Calculated properties

Within r2SCAN+U, at the ground state's structure, monoclinic NaY(PO₄)F (C2/m) is found to have an estimated depth of the Ce³⁺ 5d level below the conduction band edge of 1.05 eV.